When an osmium-on-gallium substitution (Os_Ga) in wurtzite GaN (charge 0, spin 1/2, about Cs symmetry, nucleus: Ga with 4 N at 1.93 to 1.95 Å, 3.13 Å from the atom with the most spin, mean of 2 alike) is calculated with DFT-HSE06 (remark: the sign means little, as η is near 1), the nuclear quadrupole coupling constant (NQCC) of gallium-69 is -6.08 MHz and the quadrupolar asymmetry parameter η_Q is 0.97.

When a bismuth-on-gallium substitution (Bi_Ga) in beta-Ga2O3 in C2/m (charge +1, spin 1/2, on the Ga site with 6 O at a mean 2.00 Å, about Cs symmetry, nucleus: Ga with 4 O at 1.81 to 1.85 Å, 3.44 Å from the atom with the most spin, mean of 2 alike) is calculated with DD-PBE0 on HSE06 geometries, the nuclear quadrupole coupling constant (NQCC) of gallium-69 is -25.7 MHz and the net unpaired spin inside the atomic Voronoi polyhedron is 0.004 electrons.